Simulation summary

We ran PBEsol on L11 PtCu (+0.5% biaxial strain in the (0001) plane) (remark: doubtful) and found that its electronic DOS in a window of about ±0.2 eV centered on the Fermi energy is 0.433 states/eV per atom.
When Au2AsPO8 [C2, No. 5] is calculated with PBEsol (remark: doubtful: it includes the strain energy of another functional's geometry), the heat of formation is -0.98 eV per atom.
We ran PET-OMat-S (machine-learned potential) on chromium manganese boride (CrMnB8) [C2/m, No. 12] and found that its volume is 7.3 A^3/atom.
We ran PBEsol+U on sodium silver copper fluoride (NaAgCuF4) [Pc, No. 7] (+4.5% shear strain between [010] and [001]) and found that its largest single-site spin moment (m_max) is 0.747 Bohr magnetons.
When SiC [P-6m2, No. 187] is calculated with PBEsol, the electronic DOS in a window of about ±0.2 eV centered on the Fermi energy is 0.284 states/eV per atom, the ⟨vF⟩ is 10.83 10⁵ m/s and the total energy with respect to the Cm structure is 383.0 meV atom⁻¹.
We ran PET-MAD-S 1.6 (machine-learned potential) on ordered Ta0.5Nb0.5P [Imm2, No. 44] and found that its lowest optical phonon frequency at Γ (imaginary shown as negative) is 148.2 cm-1.
We ran PET-OMAD-S (machine-learned potential) on ordered Sn0.25Ge0.75 [P3m1, No. 156] and found that its heat of formation is 0.05 eV per atom.
When barium titanium tin oxide (Ba2TiSnO6) [P4/mmm, No. 123] is calculated with HSE03, the calculated VBM–CBM gap is 3.74 eV.